Simulation summary

[r²SCANh] vanadium(III) oxide (Ibca): calculated band gap = 1.3 eV; vs measured: V2O3 (phase not stated): band gap = 0.66 eV (low-temperature insulating phase)
[DFT-HSE06] titania(B): net moment = 0.0 μB/atom
[r²SCAN+U] V5F18 (C2/m): density = 2.46 g/cm³, energy above competing phases = 23 meV/atom
[DFT-r2SCAN] Zr₃Co (Cmcm): largest atomic moment = 0.86 μB, magnetisation = 0.00 T, size of the spin polarisation at Fermi level = 0.0 %, lead of parallel spins over the best other order = -14 meV per magnetic atom
[DFT-PBE] Ti₂FeAl (P4/mmm): volume = 15 Å³/atom
[DFT (LDA)] palladium triphosphide (Im3̄), compare: mixture: calculated band gap in LDA = 0.00 eV
[r²SCAN+U] CaCu₃Co₄O₁₂ (Im3̄): net moment = 0.0 μB/atom
[DFT-r2SCAN] SrRh₃Ge₂ (Imma): density = 8.55 g/cm³, energy above competing phases = -55 meV/atom, cohesive energy = 5.08 eV/atom, states at Fermi level = 0.35 per eV per atom
[DFT-HSE06] alpha-lanthanum metaborate: calculated least direct gap = 7.46 eV
[DFT-r2SCAN] Ba₃GaGeH₅ (R3m): density = 4.42 g/cm³, energy above competing phases = 29 meV/atom, cohesive energy = 3.05 eV/atom
[DFT-r2SCAN] AgFeO₃ (R3̄c): largest atomic moment = 2.84 μB, magnetisation = 0.97 T, size of the spin polarisation at Fermi level = 64 %, lead of parallel spins over the best other order = 48 meV per magnetic atom
[DFT-r2SCAN] CaMn₂SbN (Cmcm): density = 5.17 g/cm³, cohesive energy = 3.86 eV/atom